Computed values

## Mg-Ni-Sc compound MgNi3Sc4 (space group Im-3m)
LDA results
density of electronic states g(E) within roughly 0.4 eV on either side of the Fermi level: 0.675 states/eV per atom
Hill shear modulus: 52.60 GPa
Hill-averaged Young's modulus: 135.4 GPa
highest zone-center phonon frequency of the computed cell: 397.7 cm^-1
MgSc–NiSc mixing energy (Pm-3m endmembers as reference): 98.25 meV atom⁻¹
Poisson's ratio from the Hill-averaged bulk and shear moduli: 0.287

## barium strontium nickel silicide BaSr3Ni4Si4 (space group I4mm)
PBEsol results
density of electronic states g(E) within roughly 0.4 eV on either side of the Fermi level: 0.691 states/eV per atom

## Ba-Sr-Mg-Ag compound BaSrMg4Ag6 (space group P6/mmm), under biaxial strain of +4.5% in the (10-10) plane, other dimensions fixed
HSE06 results
density of electronic states g(E) within roughly 0.4 eV on either side of the Fermi level: 0.408 states/eV per atom

## Y-Co-Ni-Pd compound Y6Co4NiPd (space group I4/mmm)
PBEsol results
density of electronic states g(E) within roughly 0.4 eV on either side of the Fermi level: 0.617 states/eV per atom
degree of spin polarisation around EF: -5.19 %
maximum atom-resolved spin moment: 0.719 μ_B

## platinum zinc boride Pt2ZnB (space group Imma)
PBEsol results
density of electronic states g(E) within roughly 0.4 eV on either side of the Fermi level: 0.244 states/eV per atom
highest zone-center phonon frequency of the computed cell: 636.8 cm^-1

## lanthanum aluminum carbide La3AlC (space group Pm-3m)
r2SCAN results
density of electronic states g(E) within roughly 0.4 eV on either side of the Fermi level: 0.681 states/eV per atom

## Mo6IrPt (space group Pm-3)
HSEsol results
density of electronic states g(E) within roughly 0.4 eV on either side of the Fermi level: 0.809 states/eV per atom

## Cr2W (space group Fmmm)
LAK results
density of electronic states g(E) within roughly 0.4 eV on either side of the Fermi level: 0.562 states/eV per atom

## Al4Ba2Ga3InLa2 (space group I4mm), in the Ba2Sr2InGa3Al4 lattice
r2SCAN results
density of electronic states g(E) within roughly 0.4 eV on either side of the Fermi level: 0.635 states/eV per atom

## Sc-Mn-Ni-Rh compound Sc2Mn2NiRh3 (space group Fmmm)
r2SCAN results
density of electronic states g(E) within roughly 0.4 eV on either side of the Fermi level: 0.318 states/eV per atom
degree of spin polarisation around EF: 15.75 %
highest zone-center phonon frequency of the computed cell: 291.1 cm^-1
maximum atom-resolved spin moment: 4.051 μ_B
ScMnRh2–ScMnNi2 mixing energy (P4/mmm endmembers as reference): -18.18 meV atom⁻¹

## Ti-Cu-Ag compound Ti2Cu3Ag (space group P-6m2)
LDA (VWN) results
density of electronic states g(E) within roughly 0.4 eV on either side of the Fermi level: 0.728 states/eV per atom

## Sc-Hf-Co compound Sc2HfCo3 (space group P4/mmm)
HSEsol results
density of electronic states g(E) within roughly 0.4 eV on either side of the Fermi level: 0.336 states/eV per atom
degree of spin polarisation around EF: 25.31 %
maximum atom-resolved spin moment: 1.412 μ_B